r²SCAN run on PdNiSi2 (space group P21/m, #11), silicon-site gallium (Ga_Si) (8-fold site), dopant: Ga, 12.5% finished: electronic density of states near the Fermi level (within about 0.4 eV) = 0.282 states/eV per atom